RPBE-D3//r2SCAN+rVV10 predicts that CHF$_3$ adsorbed on α-cristobalite SiO$_2$(101) with 4.9 Si-CH$_3$ per nm² (0.61 intact molecules per nm²) (remark: not checked against measurements) has an energy of adsorption, negative when adsorption is favorable of -0.24 eV.